{"formula": "orthorhombic Y2Ti3O9", "sg": "Pnma, #62", "case": "(301)-oriented surface", "xc": "r²SCAN", "surface energy γ [J/m²]": 1.30}
{"formula": "monoclinic GeSiAs2", "sg": "Cm, #8", "xc": "r²SCAN", "E_f [eV atom⁻¹]": -0.07}
{"formula": "tetragonal Cd2SnSiAs4", "sg": "I-4, #82", "xc": "r²SCAN+rVV10", "max. principal κL (300 K, BTE, r2SCAN) [W m-1 K-1]": 6.20}
{"formula": "orthorhombic Ga3GeSbAs2", "sg": "Imm2, #44", "xc": "r²SCAN+rVV10", "volumetric mass density [g cm⁻³]": 5.43, "signed distance to the hull of all other phases (positive above) [meV per atom]": 44, "energy of cohesion [eV atom⁻¹]": 3.42}
{"formula": "rhombohedral Ti4Ag9C3", "sg": "R-3m, #166", "xc": "phonons alone in r²SCAN, at 300 K", "electron mean free path λ at 300 K (r2SCAN) [nm]": 16.7}
{"formula": "hexagonal Re3OsN", "sg": "P63mc, #186", "xc": "GGA-PBEsol", "volumetric mass density [g cm⁻³]": 20.32, "signed distance to the hull of all other phases (positive above) [meV per atom]": 12, "density of states at the Fermi level [per eV per atom]": 0.38}
{"formula": "cubic Lu3HfN4", "sg": "Pm-3m, #221", "xc": "r²SCAN", "majority-minus-minority spin polarisation of the current [%]": 0.00, "minimum plasma energy ħω_p over all directions [eV]": 4.99, "maximum plasma frequency over all directions [eV]": 4.99, "ρ × λ [10⁻¹⁶ Ω m²]": 19.5, "ρλ along the best axis [10⁻¹⁶ Ω m²]": 19.5, "ρλ figure of merit along the least favorable axis [10⁻¹⁶ Ω m²]": 19.5}
{"formula": "monoclinic Na2LaAg(BO3)2", "sg": "P21/c, #14", "case": "temperature: 300", "xc": "HSE", "lattice thermal conductivity along the c axis at 300 K (BTE, HSE06) [W m-1 K-1]": 0.78}